DFT results

With PBEsol, we obtain for ZrCo2P2 (P-3m1) a V/N of 14 A^3/atom.